Simulation summary

C4TaZr3 (31-1) surface (C2/m, #12); the study of adsorption in HSE06 (starting from r2SCAN's structures); adsorption energy of H by HSE06: -0.37 eV
AuBr7C4Hf8P (001) surface (Cm, #8); the study of adsorption in HSE06 (starting from r2SCAN's structures); adsorption energy of H by HSE06: -0.02 eV; adsorption energy of OH by HSE06: 0.63 eV; adsorption energy of H less that of OH by HSE06: -0.65 eV
copper(II) sulfide (0001) surface (P-3m1, #164); the study of adsorption in HSE06 (starting from r2SCAN's structures); adsorption energy of H by HSE06: -1.31 eV
TiNb2MoC4 (P21/m), (001) surface; the study of adsorption in HSE06 (starting from r2SCAN's structures); adsorption energy of H by HSE06: 0.24 eV